## an extra Zr atom in amorphous ZrB2, relaxed from the largest voids, mean over sites
PBEsol on r²SCAN geometries results
remark: the same calculation in r2SCAN missed its lab check; a learned potential made the glass; the glass settled further at some sites; single hops understate the barrier to diffusion
lowest single-hop migration barrier: 2.49 eV
saddle-point solution energy of the lowest-barrier hop vs. bulk Zr: 2.92 eV

## gaseous RuH(OH)Cl4
PW6B95-D3(BJ)//ωB97X-V results
remark: the singlet is spin-contaminated, so the true gap may be twice this; a structure keeps a stray imaginary mode; spin-contaminated; a species has a lower, rearranged form
singlet energy relative to the triplet: 6.3 kJ mol⁻¹

## bare Pt(111), Br atom (bonded to 3 Pt of the surface) of reacted HBr (split into Br (on Pt) and H (on Pt)), coverage 0.94 per nm²
PBEsol ΔSCF on r²SCAN+rVV10 geometries results
remark: other products may be lower
Br 3d5/2 BE (vs. EF, one-point calibration to experiment): 69.07 eV

## Mo atom dissolved interstitially in amorphous TiSi2O6, in charge state +2, EF = (E_VBM + E_CBM)/2, averaged over the most favourable site per cell
HSE06 on r²SCAN geometries results
remark: not checked against measurements; a learned potential made the glass
solution energy referenced to the isolated Mo atom: -4.58 eV